DFT results

We ran DFT-HSE06 on Ca2Hg2Zn3S7 (Cm) and found that its avg. distance from Ca to its 4 NNs is 2.697 Å.